Ti₂Nb₂CN₃ (space group No. 139)
functional: r²SCAN
remark: doubtful: it includes the strain energy of another functional's geometry
enthalpy of mixing ΔH_mix from the P4/mmm end members TiNbN₂ and TiNbC₂: -33.79 meV per atom

Fe₂SbAsS₂ (space group No. 2), (001) face, film thickness 10.8 Å
functional: GGA-PBEsol
remark: doubtful
E_vac − EF: 4.75 eV